Relaxed structures from a DFT study of interstitial H in amorphous In-Hf oxide (In:Hf = 5:1)

They can include metastable forms and reference structures, such as a clean host or a free molecule. Learned potentials proposed many of the starting structures, and made any amorphous part.

A periodic cell (HHf10In50O95, charge +1), relaxed in r2SCAN:
156
Lattice="12.6233 0 0 0 12.6233 0 0 0 12.6233" pbc="T T T"
O 3.052 0.135 0.115
O 11.857 7.212 0.137
In 7.546 8.966 0.106
In 11.28 12.272 0.116
O 9.904 5.358 0.173
O 2.305 4.157 0.254
In 10.094 3.191 0.415
O 3.391 7.078 0.387
In 7.878 5.834 0.526
O 3.977 10.103 0.465
In 3.146 2.274 0.588
In 1.352 6.918 0.587
O 10.888 10.242 0.635
O 1.058 1.75 0.83
Hf 6.249 3.025 0.889
O 5.685 5.146 0.856
In 7.803 12.23 0.989
In 0.489 3.794 1.241
In 2.207 10.997 1.233
O 9.09 7.823 1.257
O 8.308 3.086 1.38
O 1.152 9.006 1.372
O 8.189 10.324 1.603
O 11.042 0.963 1.734
O 4.751 1.85 1.762
O 6.158 8.166 1.76
O 5.793 11.813 1.799
In 4.69 6.566 1.928
In 10.619 6.246 1.998
O 11.176 3.987 2.141
Hf 9.898 9.419 2.245
O 0.87 5.714 2.275
In 5.085 9.891 2.4
O 8.375 5.818 2.621
In 0.412 0.856 2.67
O 0.915 11.474 2.796
O 6.314 3.394 2.942
O 8.267 0.096 2.956
O 11.243 7.97 3.05
O 3.523 11.105 3.13
In 4.62 0.448 3.256
O 3.312 7.27 3.347
In 0.344 9.349 3.273
In 8.247 3.909 3.431
O 0.563 2.787 3.477
O 11.093 10.517 3.536
In 10.056 0.678 3.642
O 2.474 1.038 3.592
In 7.424 7.492 3.636
O 3.165 4.289 3.92
O 5.691 6.18 3.963
O 8.627 9.203 3.98
Hf 1.904 5.938 4.072
O 10.689 5.58 4.168
O 9.711 2.666 4.341
Hf 11.58 3.826 4.3
O 5.763 9.076 4.3
In 7.758 11.147 4.258
In 5.252 4.022 4.592
O 11.848 0.37 4.652
In 2.088 11.874 4.715
O 5.892 12.155 4.679
O 0.806 7.671 4.778
Hf 2.24 2.704 4.896
O 4.348 2.11 5.038
O 0.717 4.623 5.136
Hf 4.51 7.48 5.117
In 11.376 7.225 5.192
O 0.752 10.301 5.248
O 7.469 4.109 5.439
O 9.505 11.882 5.383
Hf 11.316 10.914 5.52
O 7.935 6.988 5.727
O 2.993 6.322 5.81
O 3.607 9.159 5.764
In 5.192 10.531 5.911
O 1.392 1.166 6.141
O 10.702 9.014 6.117
O 3.614 12.012 6.142
O 11.35 3.285 6.252
O 7.361 10.51 6.286
In 5.275 0.891 6.477
In 8.778 2.69 6.476
In 1.757 8.679 6.549
In 8.488 8.83 6.601
O 7.301 1.155 6.656
In 11.86 1.222 6.719
O 5.21 4.568 6.687
O 2.35 3.478 6.897
Hf 6.941 5.599 6.932
O 5.5 7.186 6.882
O 11.776 6.212 6.995
H 2.727 11.119 7.029
O 12 11.767 7.258
In 0.25 4.359 7.399
In 8.55 12.193 7.354
O 9.889 1.255 7.553
In 3.43 5.226 7.649
O 8.662 4.394 7.773
O 2.427 10.54 7.805
O 5.455 11.415 7.905
O 9.248 7.579 8.14
O 0.358 8.912 8.11
In 2.062 1.754 8.171
O 2.799 7.57 8.157
O 9.532 10.366 8.184
O 4.091 1.228 8.258
In 10.249 5.715 8.276
O 0.07 2.265 8.416
In 10.952 8.793 8.517
In 4.756 8.114 8.662
O 1.606 5.249 8.773
O 6.714 8.836 8.834
In 0.496 10.956 8.802
O 6.81 5.795 9.02
Hf 3.805 11.752 8.986
O 11.574 4.524 9.405
In 1.149 7.277 9.512
O 7.988 12.111 9.475
O 1.836 12.41 9.491
O 6.841 2.406 9.576
O 4.139 4.42 9.732
O 11.629 7.26 9.834
In 6.458 10.656 9.765
In 8.047 4.122 9.875
In 7.975 7.455 9.895
O 4.274 9.983 9.942
In 4.789 2.291 10.027
In 11.46 2.558 10.114
O 11.612 10.258 10.2
O 9.389 5.8 10.273
In 9.572 10.888 10.327
O 2.334 2.283 10.381
O 4.865 0.039 10.463
O 4.406 7.153 10.463
In 2.202 4.364 10.735
In 7.977 1.135 10.785
O 9.467 2.654 10.909
O 8.759 9.117 10.96
O 11.933 0.793 11.061
O 1.542 8.687 11.092
In 5.409 5.493 11.203
Hf 11.323 5.792 11.261
O 0.919 5.919 11.284
In 1.367 0.595 11.432
In 3.594 8.671 11.621
O 7.139 4.288 11.754
O 6.965 7.129 11.771
O 6.601 10.727 11.86
O 9.284 12.336 11.938
O 4.767 2.95 12.003
O 11.883 3.783 11.993
In 12.418 9.34 12.123
O 0.639 11.412 12.409
In 5.004 12.033 12.451
O 6.814 1.12 12.552

A periodic cell (HHf10In50O95, charge +1), relaxed in HSE06:
156
Lattice="12.6233 0 0 0 12.6233 0 0 0 12.6233" pbc="T T T"
O 3.054 0.128 0.112
O 11.874 7.234 0.11
In 7.555 8.965 0.083
In 11.277 12.272 0.126
O 2.312 4.121 0.23
O 9.902 5.395 0.176
In 10.078 3.254 0.403
O 3.376 7.096 0.401
In 7.869 5.838 0.533
O 3.963 10.097 0.461
In 3.16 2.257 0.596
In 1.345 6.931 0.582
O 10.908 10.244 0.633
O 5.68 5.155 0.847
O 1.079 1.756 0.866
Hf 6.249 3.027 0.888
In 7.803 12.227 0.987
In 0.501 3.795 1.223
In 2.199 10.991 1.226
O 9.089 7.823 1.259
O 8.311 3.139 1.381
O 1.149 9.013 1.38
O 8.213 10.324 1.535
O 11.067 0.915 1.77
O 4.754 1.85 1.783
O 6.15 8.172 1.758
O 5.795 11.803 1.773
In 4.693 6.577 1.918
In 10.59 6.252 2.011
O 11.2 3.993 2.127
Hf 9.896 9.419 2.231
O 0.912 5.699 2.252
In 5.093 9.891 2.391
O 8.358 5.831 2.626
In 0.417 0.85 2.685
O 0.93 11.473 2.796
O 8.299 0.056 2.949
O 6.313 3.405 2.946
O 11.243 7.964 3.036
O 3.536 11.102 3.101
In 4.625 0.433 3.25
In 0.332 9.343 3.267
In 8.232 3.929 3.44
O 3.33 7.251 3.352
O 0.557 2.759 3.52
O 11.102 10.495 3.536
O 2.483 1.017 3.616
In 7.407 7.503 3.641
In 10.055 0.695 3.651
O 8.598 9.22 3.94
O 3.16 4.277 3.951
O 5.695 6.182 3.971
Hf 1.91 5.93 4.07
O 10.69 5.589 4.157
O 9.695 2.68 4.34
Hf 11.585 3.831 4.302
O 5.743 9.073 4.294
In 7.766 11.153 4.28
In 5.239 4.016 4.591
O 11.829 0.354 4.667
In 2.115 11.829 4.677
O 5.899 12.136 4.66
O 0.81 7.68 4.771
Hf 2.236 2.676 4.917
O 4.351 2.11 5.058
O 0.703 4.652 5.126
Hf 4.509 7.477 5.119
In 11.397 7.217 5.189
O 0.759 10.302 5.239
O 7.457 4.108 5.445
O 9.499 11.866 5.386
Hf 11.325 10.923 5.507
O 7.913 7.011 5.734
O 2.985 6.332 5.815
O 3.614 9.157 5.777
In 5.197 10.525 5.907
O 10.7 9.004 6.1
O 3.626 12.005 6.09
O 1.386 1.177 6.176
O 11.393 3.274 6.242
O 7.361 10.492 6.296
In 5.245 0.872 6.482
In 8.72 2.678 6.478
In 1.764 8.694 6.551
In 8.514 8.832 6.598
O 7.265 1.13 6.674
In 11.857 1.227 6.723
O 5.198 4.582 6.681
O 2.327 3.482 6.911
Hf 6.929 5.61 6.934
O 5.484 7.184 6.901
O 11.75 6.189 6.986
H 2.741 11.153 7.011
O 11.986 11.774 7.256
In 0.245 4.362 7.405
In 8.553 12.187 7.352
O 9.865 1.256 7.493
In 3.417 5.218 7.628
O 8.656 4.387 7.772
O 2.42 10.591 7.784
O 5.415 11.393 7.908
O 9.258 7.583 8.143
O 0.36 8.931 8.098
In 2.045 1.763 8.19
O 2.791 7.598 8.169
O 9.539 10.361 8.184
O 4.07 1.218 8.272
In 10.239 5.708 8.275
O 0.05 2.252 8.438
In 10.961 8.795 8.513
In 4.748 8.113 8.675
O 1.619 5.257 8.767
In 0.486 10.969 8.781
O 6.694 8.83 8.872
O 6.822 5.795 9.024
Hf 3.785 11.747 9.019
O 11.575 4.529 9.4
In 1.157 7.28 9.514
O 7.993 12.104 9.473
O 1.821 12.39 9.523
O 6.854 2.404 9.603
In 6.447 10.664 9.748
O 4.151 4.412 9.755
O 11.646 7.263 9.813
In 8.052 4.123 9.878
In 7.983 7.458 9.891
In 4.803 2.284 10.032
O 4.251 9.982 9.955
In 11.478 2.581 10.143
O 11.614 10.267 10.189
O 9.396 5.8 10.264
In 9.569 10.873 10.323
O 2.315 2.285 10.375
O 4.875 0.037 10.474
O 4.418 7.159 10.476
In 2.218 4.363 10.732
In 7.996 1.129 10.79
O 9.475 2.66 10.911
O 8.774 9.107 10.953
O 11.944 0.836 11.117
O 1.54 8.672 11.103
In 5.433 5.508 11.183
Hf 11.337 5.815 11.251
O 0.931 5.911 11.278
In 1.365 0.598 11.446
In 3.584 8.665 11.624
O 7.136 4.306 11.747
O 6.986 7.129 11.771
O 6.585 10.706 11.833
O 9.297 12.322 11.921
O 4.78 2.897 12.012
O 11.872 3.807 11.999
In 12.425 9.354 12.117
O 0.637 11.419 12.416
In 4.992 11.991 12.441
O 6.868 1.136 12.568

A periodic cell (HHf10In50O95, charge -1), relaxed in r2SCAN:
156
Lattice="12.6233 0 0 0 12.6233 0 0 0 12.6233" pbc="T T T"
O 3.011 0.121 0.076
O 11.851 7.268 0.054
O 9.944 5.311 0.219
O 3.417 7.081 0.237
In 7.552 8.881 0.153
O 2.407 4.15 0.26
O 3.96 10.065 0.298
In 7.868 5.595 0.449
In 1.373 6.977 0.515
O 10.828 10.267 0.486
In 11.606 12.282 0.482
In 3.121 2.216 0.591
In 10.197 3.031 0.584
O 5.679 5.025 0.8
Hf 6.193 2.93 0.919
In 7.752 12.203 1.016
In 2.142 10.951 1.099
O 1.135 1.824 1.214
In 0.567 3.844 1.232
O 8.283 3.248 1.334
O 9.101 7.836 1.317
O 1.114 9.012 1.335
O 6.117 8.137 1.676
O 8.193 10.303 1.656
O 5.709 11.743 1.715
O 10.967 1.191 1.795
In 4.693 6.498 1.787
O 4.664 1.795 1.88
In 10.501 6.252 2.047
O 0.418 11.625 2.131
O 11.294 4.004 2.215
O 0.971 5.739 2.16
Hf 9.935 9.429 2.267
In 4.958 9.807 2.308
O 8.268 5.814 2.552
O 8.223 0.148 2.948
O 3.33 10.971 2.889
In 0.517 0.848 3.015
O 6.305 3.344 2.968
O 11.299 7.96 2.978
In 4.442 0.22 3.213
O 3.349 7.256 3.194
In 0.343 9.453 3.255
In 8.212 3.954 3.466
In 7.386 7.488 3.558
O 11.038 10.538 3.574
In 10.027 0.697 3.688
O 0.647 2.772 3.893
O 5.649 6.15 3.894
O 2.442 0.69 4.023
O 3.082 4.222 3.988
Hf 1.932 5.96 3.98
O 8.643 9.171 3.992
O 10.453 5.567 4.174
O 5.792 9.041 4.184
In 7.718 11.153 4.197
Hf 11.564 3.869 4.324
O 9.677 2.708 4.375
In 5.234 4.05 4.584
O 5.805 12.036 4.585
O 11.83 0.398 4.735
O 0.931 7.8 4.663
Hf 2.39 2.582 5.044
O 0.374 5.149 4.959
Hf 4.488 7.524 5.008
O 4.404 2.137 5.135
In 11.615 7.021 5.135
O 0.656 10.411 5.144
O 9.458 11.934 5.296
O 3.498 9.224 5.403
O 7.421 4.128 5.468
O 3.021 6.321 5.704
O 7.899 6.959 5.656
Hf 11.171 10.839 5.665
In 1.987 11.886 5.695
O 10.864 8.801 5.916
In 5.24 10.45 5.908
O 7.357 10.442 6.216
O 11.429 3.283 6.283
In 8.664 8.803 6.307
O 1.445 1.167 6.418
O 3.912 12.103 6.446
In 5.435 0.962 6.543
O 7.435 1.167 6.472
In 8.839 2.728 6.477
In 1.78 8.76 6.491
O 5.171 4.601 6.704
In 11.85 1.222 6.806
O 5.486 7.225 6.788
O 2.201 3.574 6.864
Hf 6.918 5.639 6.906
O 11.833 6.193 7.095
O 12.167 11.783 7.219
In 8.508 12.163 7.365
In 0.191 4.343 7.54
H 4.63 9.819 7.518
O 9.814 10.42 7.451
O 9.882 1.245 7.568
In 3.403 5.343 7.598
O 2.271 10.644 7.585
O 8.716 4.439 7.757
O 5.889 11.852 8.027
O 2.782 7.559 8.053
O 9.222 7.666 8.1
O 0.322 8.878 8.065
O 4.123 1.373 8.278
In 10.259 5.815 8.333
In 2.099 1.87 8.357
O 0.048 2.25 8.524
In 4.791 8.269 8.539
In 10.905 8.873 8.5
Hf 3.876 11.686 8.594
O 1.659 5.23 8.822
In 0.578 10.903 8.816
O 6.829 5.797 9.003
O 6.745 8.92 9.027
In 1.093 7.247 9.413
O 1.976 12.417 9.388
O 7.03 2.271 9.518
O 11.558 4.525 9.464
O 8.381 11.951 9.603
In 8.151 4.06 9.839
O 4.197 4.332 9.751
O 11.581 7.26 9.814
In 6.509 10.829 9.786
In 7.986 7.489 9.893
O 4.233 10.076 9.865
In 4.983 2.181 10.05
O 11.539 10.249 10.1
In 11.574 2.569 10.284
O 9.37 5.812 10.3
O 4.428 7.172 10.279
O 4.925 12.608 10.389
O 2.196 2.324 10.476
In 8.159 1.084 10.839
In 2.31 4.41 10.79
O 9.558 2.665 10.981
In 5.51 5.544 10.972
O 1.527 8.621 10.987
In 9.691 10.854 10.958
O 8.901 8.999 11.076
In 1.457 0.47 11.3
O 12.036 0.845 11.339
Hf 11.323 5.789 11.299
O 0.906 5.891 11.285
In 3.59 8.671 11.441
O 7.072 4.207 11.608
O 7 7.045 11.777
O 6.742 10.74 11.885
O 4.771 2.735 12.025
In 12.395 9.282 12.019
O 11.918 3.791 12.083
O 0.728 11.234 12.088
O 9.407 12.487 12.213
In 4.96 11.942 12.345
O 6.875 1.135 12.552

A periodic cell (HHf10In50O95, charge -1), relaxed in HSE06:
156
Lattice="12.6233 0 0 0 12.6233 0 0 0 12.6233" pbc="T T T"
O 2.992 0.125 0.094
In 7.552 8.872 0.137
O 2.424 4.124 0.236
O 9.941 5.341 0.232
O 3.419 7.089 0.231
O 3.924 10.054 0.294
In 7.849 5.578 0.449
In 1.375 7.011 0.474
O 10.848 10.283 0.479
In 11.603 12.301 0.494
In 3.124 2.208 0.622
In 10.197 3.055 0.619
O 5.735 4.987 0.916
Hf 6.192 2.917 0.971
In 7.745 12.184 0.997
In 2.114 10.952 1.109
In 0.58 3.881 1.204
O 1.155 1.886 1.288
O 8.283 3.323 1.343
O 9.105 7.837 1.303
O 1.105 9.028 1.364
O 8.213 10.291 1.591
O 6.104 8.146 1.666
O 5.7 11.732 1.675
O 10.909 1.225 1.768
In 4.702 6.502 1.756
O 4.648 1.804 1.934
O 1.032 5.756 2.107
In 10.434 6.231 2.09
O 0.401 11.706 2.085
O 11.322 4.034 2.226
Hf 9.937 9.418 2.238
In 4.954 9.808 2.292
O 8.244 5.844 2.564
O 8.252 0.095 2.925
O 3.334 10.972 2.863
In 0.542 0.868 3.042
O 6.339 3.271 3.041
O 11.282 7.92 2.97
In 4.441 0.19 3.197
O 3.374 7.239 3.181
In 0.335 9.394 3.275
In 8.2 3.999 3.495
In 7.364 7.509 3.567
O 11.079 10.488 3.559
In 10.015 0.727 3.675
Hf 1.939 5.956 3.949
O 5.658 6.14 3.925
O 0.641 2.759 3.963
O 3.076 4.215 4.014
O 8.627 9.193 3.962
O 2.462 0.681 4.05
O 10.4 5.546 4.204
O 5.776 9.033 4.168
In 7.726 11.16 4.209
Hf 11.556 3.865 4.335
O 9.651 2.717 4.387
O 5.8 11.998 4.547
In 5.226 4.043 4.594
O 11.812 0.403 4.712
O 0.927 7.804 4.667
O 0.336 5.196 4.87
Hf 4.484 7.522 4.996
Hf 2.392 2.571 5.077
In 11.609 6.997 5.131
O 0.675 10.426 5.128
O 4.403 2.164 5.213
O 9.467 11.927 5.272
O 3.506 9.228 5.408
O 7.418 4.143 5.499
Hf 11.182 10.835 5.632
O 2.999 6.338 5.686
O 7.888 6.993 5.662
In 2.011 11.881 5.707
O 10.868 8.786 5.901
In 5.245 10.45 5.898
O 7.358 10.443 6.216
O 11.473 3.276 6.285
In 8.678 8.814 6.3
O 1.452 1.148 6.442
O 7.413 1.149 6.503
In 8.798 2.723 6.483
In 1.79 8.762 6.485
O 3.937 12.098 6.457
In 5.419 0.972 6.595
O 5.147 4.638 6.707
In 11.852 1.226 6.791
O 5.475 7.241 6.783
O 2.163 3.574 6.881
Hf 6.903 5.663 6.899
O 11.817 6.139 7.077
O 12.151 11.789 7.196
O 9.824 10.41 7.426
In 8.538 12.161 7.353
O 9.877 1.243 7.508
In 3.361 5.355 7.55
H 4.633 9.833 7.517
In 0.171 4.316 7.602
O 2.27 10.653 7.574
O 8.717 4.424 7.78
O 2.773 7.56 8.042
O 9.239 7.671 8.099
O 0.333 8.884 8.056
O 5.88 11.846 8.065
O 4.113 1.376 8.312
In 10.258 5.811 8.335
In 2.086 1.858 8.375
O 0.028 2.225 8.543
In 4.784 8.283 8.523
In 10.924 8.864 8.473
Hf 3.88 11.684 8.614
O 1.673 5.235 8.827
In 0.566 10.916 8.772
O 6.842 5.82 8.987
O 6.737 8.902 9.038
In 1.101 7.243 9.416
O 1.955 12.402 9.385
O 11.552 4.511 9.476
O 7.036 2.267 9.559
O 8.393 11.949 9.591
O 4.21 4.298 9.785
O 11.595 7.239 9.769
In 6.532 10.81 9.775
In 8.183 4.042 9.856
In 8.009 7.5 9.89
O 4.226 10.071 9.869
In 4.993 2.174 10.089
O 11.541 10.247 10.07
In 11.595 2.572 10.323
O 9.377 5.816 10.293
O 4.425 7.184 10.253
O 4.883 12.614 10.411
O 2.157 2.323 10.471
In 2.331 4.401 10.792
In 5.559 5.574 10.834
In 8.176 1.076 10.851
In 9.706 10.851 10.938
O 9.569 2.659 10.981
O 1.536 8.573 11.016
O 8.889 9.019 11.064
In 1.472 0.45 11.293
Hf 11.331 5.807 11.301
O 0.906 5.861 11.284
O 12.069 0.863 11.384
In 3.597 8.664 11.432
O 7.045 4.258 11.572
O 7.008 7.046 11.77
O 6.71 10.727 11.861
In 12.403 9.311 12.002
O 4.789 2.674 12.073
O 11.895 3.803 12.104
O 0.744 11.221 12.072
O 9.407 12.461 12.186
In 4.917 11.89 12.326
O 6.95 1.171 12.588
O 11.876 7.319 12.61

A periodic cell (HHf10In50O95, charge +1), relaxed in r2SCAN:
156
Lattice="12.6233 0 0 0 12.6233 0 0 0 12.6233" pbc="T T T"
O 3.033 0.145 0.054
O 11.851 7.21 0.126
In 7.507 8.881 0.148
O 2.383 4.191 0.242
O 9.918 5.293 0.225
O 3.375 7.134 0.338
O 3.958 10.087 0.259
In 7.864 5.657 0.479
O 10.805 10.248 0.489
In 11.577 12.262 0.456
In 3.137 2.259 0.557
In 10.203 3.029 0.562
In 1.346 6.936 0.593
O 5.63 5.052 0.805
Hf 6.215 2.935 0.898
In 7.744 12.221 1.037
O 1.146 1.814 1.145
In 2.151 10.961 1.085
O 8.297 3.132 1.34
In 0.566 3.835 1.254
O 9.054 7.814 1.321
O 1.105 9.01 1.311
O 8.167 10.304 1.628
O 6.1 8.12 1.714
O 5.706 11.736 1.74
O 11.011 1.168 1.79
O 4.67 1.803 1.843
In 4.656 6.503 1.862
In 10.522 6.258 2.033
O 11.287 4 2.206
O 0.434 11.591 2.154
O 0.999 5.709 2.266
Hf 9.893 9.422 2.266
In 4.955 9.8 2.314
O 8.279 5.776 2.572
O 6.321 3.353 2.932
O 3.327 10.951 2.904
O 8.234 0.149 2.961
In 0.507 0.858 2.958
O 11.287 7.989 2.972
In 4.43 0.229 3.194
In 0.29 9.504 3.2
O 3.357 7.27 3.339
In 8.252 3.889 3.432
In 7.376 7.463 3.559
O 10.983 10.576 3.562
In 10.063 0.672 3.668
O 0.67 2.802 3.823
O 2.424 0.708 3.989
O 5.652 6.142 3.957
O 8.601 9.165 3.98
O 3.118 4.277 4.085
Hf 1.932 5.968 4.091
O 10.514 5.58 4.159
O 5.729 9.037 4.234
In 7.725 11.17 4.208
Hf 11.579 3.869 4.325
O 9.72 2.679 4.373
In 5.275 4.024 4.557
O 5.805 12.095 4.613
O 11.865 0.4 4.725
O 0.913 7.812 4.675
Hf 2.378 2.583 5.02
O 4.392 2.122 5.076
O 0.415 5.097 5.09
In 11.596 7.044 5.148
Hf 4.51 7.507 5.11
O 0.662 10.401 5.128
O 9.458 11.966 5.318
O 7.482 4.083 5.442
O 7.878 6.945 5.663
Hf 11.154 10.851 5.661
In 1.913 11.943 5.663
O 3.647 9.201 5.809
O 2.978 6.395 5.91
O 10.833 8.825 5.873
In 5.278 10.506 5.935
O 7.382 10.433 6.205
O 11.419 3.309 6.285
In 8.666 8.786 6.3
O 1.425 1.205 6.4
In 1.666 8.838 6.426
O 3.825 12.088 6.435
In 5.382 0.936 6.475
In 8.82 2.691 6.474
O 7.378 1.131 6.621
O 5.265 4.507 6.672
In 11.839 1.256 6.792
O 2.234 3.526 6.894
Hf 6.991 5.58 6.91
O 5.49 7.141 6.896
O 11.818 6.257 7.124
O 12.169 11.811 7.193
In 8.567 12.159 7.384
In 0.23 4.414 7.473
O 9.826 10.417 7.458
O 9.885 1.256 7.58
In 3.515 5.091 7.605
O 2.202 10.661 7.647
O 8.702 4.415 7.771
O 5.685 11.501 7.914
O 9.207 7.635 8.094
O 0.25 8.894 8.053
O 4.108 1.326 8.261
In 10.254 5.782 8.338
O 2.736 8.031 8.259
In 2.061 1.847 8.372
O 0.037 2.3 8.503
In 10.85 8.873 8.547
H 2.696 8.947 8.603
Hf 3.753 11.711 8.602
O 1.734 5.395 8.723
In 4.928 8.066 8.663
In 0.48 10.943 8.854
O 6.812 5.78 9.023
O 6.776 8.892 9.009
In 0.977 7.261 9.443
O 1.889 12.455 9.431
O 11.621 4.575 9.465
O 6.99 2.271 9.55
O 8.298 11.934 9.587
O 4.18 4.31 9.69
O 4.19 9.934 9.664
In 6.44 10.793 9.77
In 8.11 4.052 9.866
O 11.515 7.305 9.891
In 8.002 7.443 9.914
In 4.947 2.151 10.033
O 11.484 10.268 10.124
In 11.554 2.593 10.253
O 9.366 5.771 10.304
O 4.91 12.524 10.334
O 4.339 7.064 10.368
O 2.209 2.356 10.47
In 8.141 1.076 10.834
In 2.282 4.447 10.755
O 1.487 8.695 10.935
O 9.541 2.664 10.956
In 9.623 10.838 10.969
In 5.461 5.463 11.097
O 8.882 8.969 11.084
O 11.99 0.871 11.329
Hf 11.301 5.774 11.319
O 0.906 5.932 11.266
In 1.412 0.53 11.357
In 3.529 8.651 11.461
O 7.094 4.195 11.686
O 6.961 7.042 11.774
O 6.697 10.706 11.858
O 4.774 2.81 11.98
In 12.386 9.274 12.048
O 11.921 3.802 12.078
O 0.7 11.263 12.106
O 9.371 12.485 12.208
In 4.983 11.98 12.355
O 6.795 1.084 12.521

A periodic cell (HHf10In50O95, charge +1), relaxed in HSE06:
156
Lattice="12.6233 0 0 0 12.6233 0 0 0 12.6233" pbc="T T T"
O 3.021 0.145 0.056
O 11.877 7.27 0.05
In 7.519 8.869 0.138
O 2.404 4.153 0.213
O 9.93 5.325 0.244
O 3.371 7.153 0.335
O 3.929 10.088 0.256
In 7.859 5.618 0.475
O 10.826 10.27 0.489
In 11.59 12.277 0.483
In 3.139 2.24 0.581
In 10.211 3.049 0.602
In 1.344 6.977 0.554
O 5.637 5.045 0.812
Hf 6.208 2.933 0.908
In 7.745 12.201 1.021
In 2.133 10.966 1.096
O 1.167 1.864 1.226
In 0.586 3.868 1.229
O 8.295 3.228 1.341
O 9.069 7.82 1.316
O 1.099 9.033 1.339
O 8.189 10.293 1.575
O 6.09 8.133 1.705
O 5.705 11.724 1.712
O 10.965 1.197 1.778
In 4.662 6.513 1.833
O 4.668 1.799 1.871
In 10.456 6.248 2.078
O 0.424 11.649 2.132
O 11.323 4.026 2.217
O 1.069 5.724 2.205
Hf 9.899 9.415 2.247
In 4.95 9.8 2.3
O 8.239 5.809 2.572
O 8.259 0.105 2.941
O 3.337 10.958 2.882
In 0.521 0.877 2.99
O 6.321 3.347 2.956
O 11.284 7.955 2.959
In 4.434 0.206 3.178
In 0.288 9.468 3.219
O 3.381 7.268 3.327
In 8.226 3.94 3.458
In 7.348 7.489 3.565
O 11.023 10.528 3.56
In 10.046 0.711 3.669
O 0.66 2.79 3.898
O 2.443 0.7 4.015
O 5.651 6.141 3.972
O 8.588 9.182 3.954
O 3.101 4.27 4.109
Hf 1.941 5.977 4.057
O 10.446 5.57 4.18
O 5.716 9.036 4.22
In 7.732 11.176 4.218
Hf 11.567 3.879 4.333
O 9.682 2.7 4.386
In 5.256 4.032 4.561
O 5.803 12.082 4.596
O 11.841 0.408 4.708
O 0.919 7.834 4.671
Hf 2.374 2.572 5.049
O 0.359 5.18 4.978
O 4.392 2.151 5.131
In 11.603 7.016 5.142
Hf 4.509 7.505 5.11
O 0.681 10.417 5.123
O 9.464 11.956 5.296
O 7.458 4.093 5.465
Hf 11.16 10.842 5.638
O 7.852 6.971 5.671
In 1.94 11.937 5.674
O 3.664 9.203 5.825
O 2.97 6.399 5.893
O 10.837 8.802 5.862
In 5.29 10.505 5.93
O 7.387 10.425 6.198
O 11.49 3.301 6.281
In 8.68 8.786 6.289
O 1.431 1.181 6.424
In 1.677 8.844 6.419
O 3.847 12.082 6.444
In 5.366 0.936 6.485
In 8.761 2.687 6.479
O 7.354 1.106 6.644
O 5.242 4.541 6.676
In 11.838 1.258 6.78
O 2.188 3.525 6.913
Hf 6.973 5.599 6.921
O 5.478 7.157 6.911
O 11.802 6.194 7.106
O 12.143 11.817 7.178
O 9.832 10.404 7.436
In 8.591 12.153 7.371
O 9.872 1.26 7.512
In 0.203 4.38 7.554
In 3.482 5.087 7.581
O 2.197 10.672 7.63
O 8.698 4.412 7.778
O 5.675 11.451 7.927
O 0.259 8.896 8.042
O 9.214 7.64 8.096
O 4.102 1.319 8.284
In 10.251 5.785 8.345
O 2.726 8.035 8.263
In 2.047 1.827 8.384
O 0.015 2.259 8.53
In 10.865 8.864 8.522
H 2.691 8.946 8.605
Hf 3.762 11.701 8.612
O 1.741 5.397 8.73
In 4.919 8.088 8.664
In 0.468 10.949 8.808
O 6.823 5.783 9.034
O 6.765 8.881 9.043
O 1.876 12.431 9.426
O 11.61 4.552 9.472
In 0.986 7.256 9.456
O 7.005 2.265 9.572
O 8.309 11.935 9.576
O 4.187 4.302 9.708
O 4.16 9.925 9.669
O 11.524 7.272 9.835
In 6.464 10.788 9.768
In 8.135 4.041 9.872
In 8.017 7.448 9.917
In 4.967 2.145 10.041
O 11.491 10.264 10.097
In 11.57 2.59 10.296
O 9.372 5.769 10.304
O 4.912 12.512 10.341
O 4.366 7.084 10.368
O 2.176 2.348 10.456
In 8.157 1.072 10.846
In 2.304 4.43 10.758
O 9.552 2.656 10.961
In 5.502 5.485 11.031
O 1.492 8.645 10.975
In 9.643 10.836 10.955
O 8.876 8.988 11.073
In 1.426 0.504 11.34
Hf 11.312 5.789 11.322
O 0.909 5.897 11.261
O 12.025 0.888 11.383
In 3.535 8.653 11.459
O 7.077 4.203 11.659
O 6.994 7.031 11.781
O 6.669 10.686 11.846
O 4.781 2.735 11.997
In 12.395 9.305 12.045
O 11.903 3.811 12.098
O 0.711 11.258 12.104
O 9.371 12.463 12.184
In 4.959 11.943 12.344
O 6.854 1.106 12.55
